{"formula": "Co3NiSi8", "sg": "Cmmm", "case": "neutral interstitial H atom, relative to the pure elements, supercell of 24 atoms", "xc": "PET-OMat-S (machine-learned potential)", "defect formation energy [eV]": 0.96}